DFT results

crystal; symmetry; theory; result
tetragonal Ca2O6TaTi; P4/mmm, no. 123; PBE+U; near-Fermi-level density of states (DOS, window half-width ≈ 0.2 eV) 0.216 states/eV per atom
orthorhombic ordered AlP0.75Sb0.25; Amm2, no. 38; PBE; cell volume per atom 23.0 Å3/atom